Simulation summary

Formula; Space group; Case; Method; Remark; Result
ferroelectric LiNbO3; -; Ag-for-Nb substitution (AgNb); HSE06 hybrid DFT; -; "nearest-neighbour distance dNN of Ag (neighbour: O), charge -2 2.09 angstrom; Δr(Ag) from the lattice site, q = -2 0.10 angstrom; nearest-neighbour distance dNN of Ag (neighbour: O), charge -3 2.10 angstrom; Δr(Ag) from the lattice site, q = -3 0.07 angstrom; nearest-neighbour distance dNN of Ag (neighbour: O), charge -4 2.21 angstrom; Δr(Ag) from the lattice site, q = -4 0.09 angstrom"
rutile GeO2; P4_2/mnm; Ag-for-Ge substitution (AgGe); HSE06 hybrid DFT; this charge state isn't settled; "nearest-neighbour distance dNN of Ag (neighbour: O), charge -2 2.07 angstrom; Δr(Ag) from the lattice site, q = -2 0.00 angstrom"
Dy2 O3; Ia-3; Ag at an interstitial site (Ag_i); DD-RSH-CAM; "the guest may have taken a host atom's site; this charge state isn't settled"; nearest-neighbour distance dNN of Ag (neighbour: O), charge -2 2.39 angstrom